Simulation summary

According to r2SCAN+U, rhombohedral SrPuCl₆ (#148) has a size of the Cl NMR quadrupolar coupling C_Q of 12.9 MHz and a maximum chlorine nuclear quadrupole resonance (NQR) frequency of 6.49 MHz.
At the r²SCAN level, orthorhombic Hf₃ZnO (#63) shows a size of the O NMR quadrupolar coupling C_Q of 0.755 MHz and a maximum oxygen nuclear quadrupole resonance (NQR) frequency of 0.210 MHz.
According to r²SCAN, ScHf (P-6m2) has a size of the Hf NMR quadrupolar coupling C_Q of 1659 MHz and a maximum hafnium nuclear quadrupole resonance (NQR) frequency of 356 MHz.
According to r²SCAN, hexagonal Zr₂N₂Se (#194) has a size of the N NMR quadrupolar coupling C_Q of 0.362 MHz, a maximum nitrogen nuclear quadrupole resonance (NQR) frequency of 0.272 MHz, a zz component of the Se electric-field-gradient tensor in its principal axis system of 6.57 ×10²¹ V/m² and an asymmetry parameter of the electric field gradient at Se of 0.00.
According to r2SCAN+rVV10, CsLi2Br2Cl (Cmcm) has a size of the Li NMR quadrupolar coupling C_Q of 0.059 MHz, a maximum lithium nuclear quadrupole resonance (NQR) frequency of 0.031 MHz, a zz component of the Br electric-field-gradient tensor in its principal axis system of -2.87 ×10²¹ V/m², an asymmetry parameter of the electric field gradient at Br of 0.53, a size of the Br NMR quadrupolar coupling C_Q of 21.4 MHz and a maximum bromine nuclear quadrupole resonance (NQR) frequency of 11.2 MHz.
At the r2SCAN+U level, ZnMnF4 (C2/c) shows a size of the Mn NMR quadrupolar coupling C_Q of 45.8 MHz and a maximum manganese nuclear quadrupole resonance (NQR) frequency of 12.9 MHz.
According to r²SCAN, tetragonal CrPt₆Al (#123) has a size of the Al NMR quadrupolar coupling C_Q of 0.665 MHz and a maximum aluminum nuclear quadrupole resonance (NQR) frequency of 0.199 MHz.
According to r²SCAN, Zr2Co3Zn (R-3m) has a size of the Co NMR quadrupolar coupling C_Q of 23.6 MHz, a maximum cobalt nuclear quadrupole resonance (NQR) frequency of 5.05 MHz, a zz component of the Zn electric-field-gradient tensor in its principal axis system of -2.48 ×10²¹ V/m², an asymmetry parameter of the electric field gradient at Zn of 0.00, a size of the Zn NMR quadrupolar coupling C_Q of 7.33 MHz and a maximum zinc nuclear quadrupole resonance (NQR) frequency of 2.20 MHz.
At the r²SCAN level, Co2ZnAl3 (P4/mmm) shows a size of the Zn NMR quadrupolar coupling C_Q of 6.28 MHz and a maximum zinc nuclear quadrupole resonance (NQR) frequency of 1.88 MHz.
According to r2SCAN+rVV10, tetragonal La₂Ge₂Bi (#127) has a size of the Ge NMR quadrupolar coupling C_Q of 67.3 MHz, a maximum germanium nuclear quadrupole resonance (NQR) frequency of 11.2 MHz, a zz component of the Bi electric-field-gradient tensor in its principal axis system of -74.5 ×10²¹ V/m², an asymmetry parameter of the electric field gradient at Bi of 0.00, a size of the Bi NMR quadrupolar coupling C_Q of 760 MHz and a maximum bismuth nuclear quadrupole resonance (NQR) frequency of 127 MHz.
At the r²SCAN level, monoclinic Ni₂PtZn₂ (#12) shows a size of the Zn NMR quadrupolar coupling C_Q of 8.01 MHz and a maximum zinc nuclear quadrupole resonance (NQR) frequency of 2.37 MHz.
At the r²SCAN level, orthorhombic VNiRuRh (#47) shows a size of the Ni NMR quadrupolar coupling C_Q of 2.03 MHz, a maximum nickel nuclear quadrupole resonance (NQR) frequency of 1.03 MHz, a zz component of the Ru electric-field-gradient tensor in its principal axis system of -4.86 ×10²¹ V/m², an asymmetry parameter of the electric field gradient at Ru of 0.87, a size of the Ru NMR quadrupolar coupling C_Q of 54.1 MHz and a maximum ruthenium nuclear quadrupole resonance (NQR) frequency of 14.6 MHz.